AlZrSbO6 [P42nm] by r2SCAN meta-GGA → bulk elastic modulus 216 GPa
Sc6Rh5Pt [Cmmm] by r2SCAN meta-GGA → bulk elastic modulus 150 GPa
Sc₂Se₃ [C2/c] by r2SCAN meta-GGA → bulk elastic modulus 55 GPa
FrSrAs [P4/nmm] by r2SCAN+rVV10 → bulk elastic modulus 20 GPa
ScZr₂Fe [Immm] by r2SCAN meta-GGA → bulk elastic modulus 90 GPa
ScPd6Cu5 [Cmmm] by r2SCAN meta-GGA → bulk elastic modulus 164 GPa
V₂MnIr₂CuGa₂ [P4̄m2] by r2SCAN meta-GGA → bulk elastic modulus 201 GPa
SrCaPtGa [Amm2] by r2SCAN meta-GGA → bulk elastic modulus 39 GPa
SrCuAuGe₂ [I4̄m2] by r2SCAN meta-GGA → bulk elastic modulus 80 GPa
CuAu₂SnTe₄ [I4̄2m] by r2SCAN+rVV10 → bulk elastic modulus 59 GPa
Sr₂BiPdO₆ [P2₁/c] by r2SCAN meta-GGA → bulk elastic modulus 140 GPa
Mg₃Ag₈ [C2/m] by r2SCAN meta-GGA → bulk elastic modulus 87 GPa
Sc₂MnFeGe₂C [Cm] by r2SCAN meta-GGA → bulk elastic modulus 111 GPa
La₂CoNi [Amm2] by r2SCAN meta-GGA → bulk elastic modulus 41 GPa
Sc₂Co₂Zn [C2/c] by r2SCAN meta-GGA → bulk elastic modulus 101 GPa
GdFe₆Sn₆ [Cmcm] by r2SCAN meta-GGA → bulk elastic modulus 101 GPa